First-principles data

Crystal; Space group; Case; Functional; Volume [Å³/atom]
NpBr₄; I4₁/amd; -; PBEsol; 29.8
V₅W₂Cr; I4/mmm; P = 6 GPa; PBEsol; 13.0
FePt₄Zn; P4/mmm; -; PET-OMat-S (machine-learned potential); 14.7
NbSi3C2Ge2; P-4m2; -; WC; 14.5